{"compound": "NiAs-type NiTe", "space_group": "P6₃/mmc", "experiment": "density 8.5 g/cm³ (NiAs type, X-ray density, X-ray powder diffraction), a = 3.957, c = 5.354 Å (NiAs type)", "method": "DFT-PBEsol", "density [g/cm³]": 8.739, "mean distance to the nearest neighbour [Å]": 2.612, "lattice constant a [Å]": 3.972, "lattice constant c [Å]": 5.182, "mean distance from the Te site to its 6 nearest neighbours [Å]": 2.634}